DFT results

RuO2 [P42/mnm], (001) surface, 7.8 Å film by DFT (PBE) -> density of states within about 0.2 eV of the Fermi energy 0.515 states/eV per atom
(0 0 1) RbBSe3 surface [P21/c, monoclinic], 8.9 Å film by HSE06@PBE -> electron affinity 2.5 eV
TaWMo2Se8 [P-6m2, hexagonal] by DFT-LDA -> density of states within about 0.4 eV of the Fermi energy 0.204 states/eV per atom
aluminum chloride [R-3c, rhombohedral], neutral native aluminum interstitial, 32-atom cell by PBE+D3(BJ) -> calculated width of the largest electronic gap close to EF 1.851 eV, calculated HOMO-LUMO gap 0.000 eV